At the r2SCAN meta-GGA level, potassium hexafluoroiridate(IV) (K2IrF6) (P-3m1, No. 164) shows an Ir quadrupolar coupling constant C_Q (absolute value) of 867 MHz and a highest zero-field quadrupole resonance frequency of the Ir nuclei of 434 MHz. According to r2SCAN meta-GGA, Cu2AuSiSe4 (I-42m, No. 121) has an Au quadrupolar coupling constant C_Q (absolute value) of 134 MHz and a highest zero-field quadrupole resonance frequency of the Au nuclei of 66.8 MHz. At the r2SCAN meta-GGA level, Sc2Au4Zn5 (Fmmm) shows an Au quadrupolar coupling constant C_Q (absolute value) of 76.2 MHz and a highest zero-field quadrupole resonance frequency of the Au nuclei of 38.8 MHz. At the r2SCAN meta-GGA level, Ca2Pt3AuZn4 (P-4m2, No. 115) shows an Au quadrupolar coupling constant C_Q (absolute value) of 280 MHz and a highest zero-field quadrupole resonance frequency of the Au nuclei of 140 MHz. At the r2SCAN+rVV10 level, BaIrAuSb2 (P4/nmm, No. 129) shows an Ir quadrupolar coupling constant C_Q (absolute value) of 188 MHz, a highest zero-field quadrupole resonance frequency of the Ir nuclei of 93.9 MHz, an electric field gradient V_zz at Au of -9.57 ×10²¹ V/m², an EFG asymmetry parameter η at the Au site of 0.00, an Au quadrupolar coupling constant C_Q (absolute value) of 127 MHz and a highest zero-field quadrupole resonance frequency of the Au nuclei of 63.3 MHz. According to r2SCAN meta-GGA, SrIr3Si7 (R-3c, No. 167) has an Ir quadrupolar coupling constant C_Q (absolute value) of 118 MHz and a highest zero-field quadrupole resonance frequency of the Ir nuclei of 65.9 MHz. At the r2SCAN+rVV10 level, SrSbTe2F (P4/nmm, No. 129) shows a Sb quadrupolar coupling constant C_Q (absolute value) of 85.8 MHz and a highest zero-field quadrupole resonance frequency of the Sb nuclei of 25.8 MHz. At the r2SCAN meta-GGA level, Ba6IrF (R-3, No. 148) shows an Ir quadrupolar coupling constant C_Q (absolute value) of 4.61 MHz, a highest zero-field quadrupole resonance frequency of the Ir nuclei of 2.31 MHz and an electric field gradient V_zz at F of -0.02 ×10²¹ V/m². At the r2SCAN+rVV10 level, La6Ir2AuTe3 (C2/m, No. 12) shows an Au quadrupolar coupling constant C_Q (absolute value) of 81.7 MHz and a highest zero-field quadrupole resonance frequency of the Au nuclei of 42.9 MHz. According to r2SCAN meta-GGA, CaTaIr2 (P4/mmm, No. 123) has an Ir quadrupolar coupling constant C_Q (absolute value) of 146 MHz and a highest zero-field quadrupole resonance frequency of the Ir nuclei of 73.2 MHz. According to r2SCAN meta-GGA, EuIrGe2 (Cmcm) has an Ir quadrupolar coupling constant C_Q (absolute value) of 120 MHz and a highest zero-field quadrupole resonance frequency of the Ir nuclei of 65.8 MHz. At the r2SCAN+rVV10 level, SrHgBr4 (I4_1/a, No. 88) shows a Hg quadrupolar coupling constant C_Q (absolute value) of 93.3 MHz and a highest zero-field quadrupole resonance frequency of the Hg nuclei of 46.7 MHz. At the r2SCAN+rVV10 level, RbAuI2Br2 (P2_1/c, No. 14) shows an Au quadrupolar coupling constant C_Q (absolute value) of 112 MHz and a highest zero-field quadrupole resonance frequency of the Au nuclei of 56.9 MHz. At the r2SCAN meta-GGA level, NaAuP2 (C2/c, No. 15) shows an Au quadrupolar coupling constant C_Q (absolute value) of 939 MHz and a highest zero-field quadrupole resonance frequency of the Au nuclei of 470 MHz. According to r2SCAN meta-GGA, K2IrCuH6 (P-3m1) has an Ir quadrupolar coupling constant C_Q (absolute value) of 6.04 MHz and a highest zero-field quadrupole resonance frequency of the Ir nuclei of 3.02 MHz. According to r2SCAN meta-GGA, Rb4OsO4 (I4/m, No. 87) has an Os quadrupolar coupling constant C_Q (absolute value) of 622 MHz and a highest zero-field quadrupole resonance frequency of the Os nuclei of 311 MHz. At the r2SCAN meta-GGA level, ZnIrNbO6 (P4_2nm, No. 102) shows an Ir quadrupolar coupling constant C_Q (absolute value) of 419 MHz and a highest zero-field quadrupole resonance frequency of the Ir nuclei of 210 MHz. At the r2SCAN+rVV10 level, β-copper tetraiodomercurate shows a Hg quadrupolar coupling constant C_Q (absolute value) of 8.17 MHz and a highest zero-field quadrupole resonance frequency of the Hg nuclei of 4.08 MHz. At the r2SCAN meta-GGA level, SrLa2Co (R3m, No. 160) shows a Co quadrupolar coupling constant C_Q (absolute value) of 10.0 MHz and a highest zero-field quadrupole resonance frequency of the Co nuclei of 2.15 MHz. According to r2SCAN meta-GGA, Zr2CuAuGa2 (P3m1, No. 156) has an Au quadrupolar coupling constant C_Q (absolute value) of 50.0 MHz and a highest zero-field quadrupole resonance frequency of the Au nuclei of 25.0 MHz. According to r2SCAN meta-GGA, Y2RhIr (P4/mmm, No. 123) has an Ir quadrupolar coupling constant C_Q (absolute value) of 21.7 MHz and a highest zero-field quadrupole resonance frequency of the Ir nuclei of 10.9 MHz. At the r2SCAN+rVV10 level, BaAu2Bi4 (P42/mnm) shows an Au quadrupolar coupling constant C_Q (absolute value) of 18.5 MHz and a highest zero-field quadrupole resonance frequency of the Au nuclei of 10.4 MHz. According to r2SCAN meta-GGA, PdAu2Zn3 (P4/mmm, No. 123) has an Au quadrupolar coupling constant C_Q (absolute value) of 24.6 MHz and a highest zero-field quadrupole resonance frequency of the Au nuclei of 12.3 MHz. According to r2SCAN meta-GGA, MgAu3Zn3 (R-3, No. 148) has an Au quadrupolar coupling constant C_Q (absolute value) of 231 MHz and a highest zero-field quadrupole resonance frequency of the Au nuclei of 118 MHz.